formula & space group & method & remark & result \\
\hline
tin (100) [I41/amd]/antimony telluride (0001) [R-3m] junction, fit 2 & - & r2SCAN+rVV10 & this method failed a lab check: work of separation & work of separation 0.449 J/m² \\
TiRu (111) [Pm-3m]/AgScSe2 (10-10) [P-3m1] junction & - & r2SCAN+rVV10 & - & shortest distance across 2.55 Å; interface dipole -1.14 eV \\
GaS on PtSeTe & - & r2SCAN+rVV10 with HSE06 band edges & - & electron barrier from the lower sheet into the upper 0.169 eV \\
platinum (110) [Fm-3m]/Hf5Si3 (10-10) [P63/mcm] junction & - & r2SCAN+rVV10 & - & work of separation 6.14 J/m²; shortest distance across 2.37 Å; contact potential 1.65 eV \\
tungsten/indium arsenide (110) metal-semiconductor junction & - & r2SCAN meta-GGA & - & interface energy 1.91 J/m² \\
CaCuGe2(1 1 0) & Cmcm & r2SCAN meta-GGA & - & work function 3.15 eV \\
Fm-3m Pd(111) on Ibam Ba2ZnSb2(010) & - & r2SCAN+rVV10 & this method failed a lab check: work of separation & work of separation 2.05 J/m² \\
LiGa (111) [Fd-3m]/molybdenum (111) [Im-3m] junction & - & r2SCAN+rVV10 & - & work of separation 3.44 J/m²; shortest distance across 2.60 Å; contact potential -0.773 eV \\